At the OFR2 level, ordered IrGa0.75Al0.25 (space group P4/mmm) shows a density of states within about 0.4 eV of the Fermi energy of 0.313 states/eV per atom. At the PET-MAD-S 1.6 (machine-learned potential) level, Au2Mg4Ca (space group P4_2/mnm) (remark: without LO-TO splitting) shows a maximum zone-center phonon frequency (no LO-TO splitting) of 314 1/cm. According to BEEF-vdW, a (100) surface slab of Bi2AuSr (≈7-Å-thick layer with the outermost Sr substituted by Eu, indices in the ordered crystal's lattice basis) has a net spin moment of 1.16 Bohr magnetons per atom. According to rMS-RPBEl, a 2D form of ordered In0.875Ga0.125Se (space group R3m) (1 monolayer) (remark: doubtful) has an IP of 5.88 eV. At the PBEsol+DMFT level, an oxygen dopant on a nitrogen site (O(N)) (site 2 of 4) in NbTi4Zr2N7 (space group R-3m) (14.3% O-doped) shows a long-time d-shell moment in the paramagnet (maximum over sites) of 0.164 μB and a max. d-shell μ_inst of 1.607 μB. At the HSE level, BiCd2Tl6Sb (space group Pm) shows an enthalpy of formation of 0.04 eV per atom. At the r²SCAN level, a neutral nitrogen interstitial (N(i)) in RhCr8 (space group I4/mmm) (Rh-rich limit, 27-atom supercell) shows a formation energy E_f of -0.18 eV. At the GGA-PBEsol level, a neutral nitrogen interstitial (N(i)) in AgLa4Mg3 (space group P4/mmm) (32-atom simulation cell) shows a maximum displacement of a host atom from its unrelaxed position of 0.260 Å. According to MACE-MPA-0 (machine-learned potential), a molybdenum dopant on a germanium site (Mo(Ge)) (next to 3 Co and 6 Ti) in CoTiGe (space group P31m) (site fraction 1/9) (remark: doubtful) has a substitutional energy of 2.72 eV. According to r²SCAN, Zr substituting for Ta in K4Ta3NbO12 (space group Im-3m) (1 in 6) (remark: doubtful) has a total magnetic moment per cell of 0.329 μB and a maximum atom-resolved spin moment of 0.034 μB. According to r2SCAN+rVV10, a neutral Br vacancy (site 2 of 3) in MoBr4 (space group C2/m) (30-atom cell) has a total magnetic moment per cell of 7 μB and a maximum atom-resolved spin moment of 0.949 μB. According to HSE06+D3(BJ), AsSe2 (space group C2/m) has a computed band gap Eg of 1.10 eV.